Simulation summary

Formula & Case & Method & Remark & Energy relative to 0.917 rutile TiO2 + 0.042 corundum Al2O3 [meV per formula unit] \\
\hline
TiO2 in the rutile structure with Al on 2 of the Ti sites and 1 O site left vacant in 24 formula units & relaxed to zero stress, lowest-energy configuration sampled & LDA & not checked against measurements & 78.7 \\